Simulation summary

When 6-layer MoS2 with AbA BcB CaC AbA CaC AbA stacking (stacking listed bottom to top, anions in uppercase) is calculated with r2SCAN+rVV10 (remark: not checked against measurements), the share of the conduction band minimum on layer 5 from the bottom is 0.00 % and the share of the conduction band minimum on layer 6 from the bottom is 0.00 %.

We ran rev-vdW-DF2 with spin-orbit coupling on a 6-layer stack of BN in Ab Bc Ca Ab Ca Bc stacking (stacking listed bottom to top, anions in uppercase) (remark: not checked against measurements) and found that its share of the conduction band minimum on layer 5 from the bottom is 15 % and its share of the conduction band minimum on layer 6 from the bottom is 4 %.